Computed values

Y<sub>2</sub>Co<sub>2</sub>Zn (space group P4/mbm) was studied in DFT (r2SCAN), where its D(E) averaged from about 0.4 eV below to about 0.4 eV above E<sub>F</sub> equals 0.860 states/eV per atom.
Co at the Zn position (site 2 of 2) in 4H-ZnS (on 1 of 16 sublattice sites) was studied in hybrid DFT (HSE06), where its computed largest spacing between adjacent energy levels near the Fermi level equals 3.200 eV, its computed E<sub>gap</sub> (HOMO-LUMO) equals 3.200 eV, its total spin moment per cell equals 3 μ_B and its highest spin moment of any atom equals 2.579 μ_B. Measurements on undoped ZnS (4H, P63mc) find a band gap of 3.85 eV.
Within DFT-LDA, a neutral H interstitial in Ti5CrC2N4 (space group P1) (24-atom cell) is found to have a D(E) averaged from about 0.4 eV below to about 0.4 eV above E<sub>F</sub> of 0.487 states/eV per atom, a total spin moment per cell of 0.000 μ_B and a highest spin moment of any atom of 0.000 μ_B.
Within DFT (PBEsol), a neutral P self-interstitial in Ag<sub>8</sub>P (space group I4/mmm) (supercell of 27 atoms) is found to have a D(E) averaged from about 0.4 eV below to about 0.4 eV above E<sub>F</sub> of 0.273 states/eV per atom.
Within DFT (PBEsol), Pb at the In position (site 1 of 2) in In<sub>2</sub>Al<sub>5</sub>As<sub>7</sub> (space group R3m) (on 1 of 6 sublattice sites) (remark: doubtful: it relaxed to a cell whose proportions differ from the given one's by over 8%) is found to have a total spin moment per cell of 0.244 μ_B and a highest spin moment of any atom of 0.034 μ_B.
Within DFT (PBEsol), MnNi3Zn2 (space group P-3m1) is found to have an a-axis length of 4.020 Å and a unit-cell edge length c of 9.854 Å.
A neutral As-on-In antisite (site 5 of 5) in In5GaP4As2 (space group P3m1) (36-atom cell) was studied in DFT (PBEsol) (remark: doubtful), where its total spin moment per cell equals 0.222 μ_B and its highest spin moment of any atom equals 0.021 μ_B.
Within hybrid DFT (HSE06), a neutral interstitial N atom in Ba<sub>6</sub>RhPd<sub>2</sub>Au (space group R3) (supercell of 30 atoms) is found to have a D(E) averaged from about 0.4 eV below to about 0.4 eV above E<sub>F</sub> of 0.480 states/eV per atom.